With HSE12s, we obtain for Cu$_5$Ge (C2/m) a calculated band-gap energy of 0.00 eV.
Calculations on a (010)-oriented RbHS surface (P2$_1$/m) (film 5.0 angstroms in thickness) with hybrid DFT (HSE06) yield a calculated band-gap energy of 3.99 eV.
Calculations on the (110) surface of Y3Ru2Au (P4/mmm) (4.8 Å film) with hybrid DFT (HSE06) yield a calculated band-gap energy of 0.00 eV.
With HSE03, we obtain for a (010)-oriented NiPt$_2$Ru$_3$ surface (Cm) (film 5.4 angstroms in thickness) a calculated band-gap energy of 0.00 eV.
With hybrid DFT (HSE06), we obtain for a (110)-oriented Ga$_2$Cs$_2$As$_2$O surface (C2/m) (film 7.6 angstroms in thickness) a calculated band-gap energy of 1.93 eV.
With r²SCAN+D3(BJ), we obtain for a two-dimensional crystal of HfCu$_2$Se$_3$ (P2$_1$/m) (2-layer) a calculated band-gap energy of 0.61 eV.
With hybrid DFT (HSE06), we obtain for CaZrAs2O8 (C2/m) a calculated band-gap energy of 4.99 eV.
With hybrid DFT (HSE06), we obtain for a (11-20)-oriented HgMnTe$_2$ surface (R-3m) (film 7.6 angstroms in thickness) a calculated band-gap energy of 0.00 eV.